Computed values

Task: estimate the EAM (force field) result for Mo2Ta5 [C2/m] (remark: without LO-TO splitting).
Answer: highest Γ-point phonon frequency 205 cm-1